First-principles data

A surface Cu atom (bonded to 9 Cu, and to Cl and Sn of the adsorbate; level with the adsorbate-free surface's top heavy atom) beside reacted SnCl4 (split into Cl2Sn (on Cu) and 2 × Cl (on Cu)) on adsorbate-free Cu (111) facet (coverage = 1.14/nm2) was studied in r²SCAN on r²SCAN+rVV10 geometries (remark: other products may be lower), where its initial-state Bader charge of Cu (no core hole) equals 0.03 e and its Bader charge of Cu with the core hole (hole charge included) equals 0.54 e.